First-principles data

## Cs5Na4Bi intermetallic (P4/m, no. 83)
r2SCAN+rVV10 results
ρ_calc: 2.57 g/cm^3
energy relative to competing phases: 138 meV atom⁻¹
cohesive energy E_c: 1.17 eV per atom
Fermi-level density of states: 0.49 per eV per atom